Calculated properties

Within r2SCAN+rVV10 on rescaled r2SCAN geometries, the Ar–vacancy complex in wolfram (Im-3m) (1 bar Ar, equilibrium vacancies, compound phases excluded) (remark: not checked against measurements) is found to have a common logarithm of the equilibrium Ar-to-host atom ratio in solid solution at 100 °C of -140.3, a common logarithm of the equilibrium Ar-to-host atom ratio in solid solution at 400 °C of -80.5 and a common logarithm of the equilibrium Ar-to-host atom ratio in solid solution at 800 °C of -52.8.
Argon at an interstitial site (Ar_{i}) in ruthenium monosilicide (Pm-3m) (Ar kicks one Si atom off its site and occupies it, Ar pressure of 1 bar, assuming no compound formation) was studied in RPBE on rescaled r2SCAN geometries (remark: not checked against measurements; the small cell strains the interstitial, raising its energy), where its common logarithm of the equilibrium Ar-to-host atom ratio in solid solution at 100 °C equals -182.4, its common logarithm of the equilibrium Ar-to-host atom ratio in solid solution at 400 °C equals -103.8 and its common logarithm of the equilibrium Ar-to-host atom ratio in solid solution at 800 °C equals -67.3.